Computed values

We ran r²SCAN on HSE06 geometries on a S-on-N substitution (S_N) in β-Si3N4 (charge -2, spin 1/2, on the N site with 3 Si at a mean 1.74 Å, about C1 symmetry, nucleus: N with 3 Si at 1.71 to 1.80 Å, 1.8 Å from the atom with the most spin) (remark: this charge is never the stable one) and found that its quadrupole coupling eQVzz/h of ¹⁴N is -2.35 MHz and its net spin on the atom (in its Voronoi cell) is 0.074 electrons.
When a P-on-Si substitution (P_Si) in sinoite (Si2N2O) (charge 0, spin 1/2, about C1 symmetry, nucleus: N with 2 Si at 1.71 Å and 1 P at 1.81 Å, 1.81 Å from the atom with the most spin) is calculated with r²SCAN on HSE06 geometries (remark: this charge is never the stable one), the quadrupole coupling eQVzz/h of ¹⁴N is -2.44 MHz and the net spin on the atom (in its Voronoi cell) is 0.207 electrons.
When a vacancy of B next to a vacancy of N in BN (space group F-43m) (charge +2, spin 1, about C3v symmetry, nucleus: N with 4 B at 1.56 to 1.58 Å, 2.47 Å from the atom with the most spin, mean of 6 alike) is calculated with r²SCAN on HSE06 geometries, the quadrupole coupling eQVzz/h of ¹⁴N is 0.29 MHz and the net spin on the atom (in its Voronoi cell) is 0.038 electrons.
We ran r²SCAN on HSE06 geometries on a H–N defect pair (H_i–N_i) in AlN (charge +1, spin 1/2, about C1 symmetry, nucleus: N with 1 N at 1.34 Å and 2 Al at 1.85 to 1.86 Å, part of the defect and with the most spin) and found that its quadrupole coupling eQVzz/h of ¹⁴N is -4.97 MHz and its net spin on the atom (in its Voronoi cell) is 0.623 electrons.
When an Al–vacancy defect pair (Al_Ga–Va_Ga) in GaN (charge -1, spin 1, about C1 symmetry, nucleus: N with 3 Ga at 1.86 to 1.87 Å, 3.47 Å from the atom with the most spin) is calculated with r²SCAN on HSE06 geometries, the quadrupole coupling eQVzz/h of ¹⁴N is -1.41 MHz and the net spin on the atom (in its Voronoi cell) is 0.118 electrons.
When a N–Si defect pair (N_O–Si_Hf) in monoclinic HfO2 (space group P2_1/c, No. 14) (charge +2, spin 1/2, on the O site with 3 Hf at a mean 2.08 Å, about C1 symmetry, nucleus: N with 1 O at 1.36 Å, 1 Si at 1.82 Å and 1 Hf at 2.22 Å, part of the defect and with the most spin) is calculated with PBEsol on HSE06 geometries (remark: the sign means little, as η is near 1), the quadrupole coupling eQVzz/h of ¹⁴N is -4.72 MHz.